Simulation summary

Within GGA-PBEsol, TiNbRu2 (P4/mmm) (+3.6% shear strain between [100] and [001]) is found to have a lowest Γ-point phonon frequency excluding acoustic modes (imaginary reported as negative) of 110.5 cm^-1.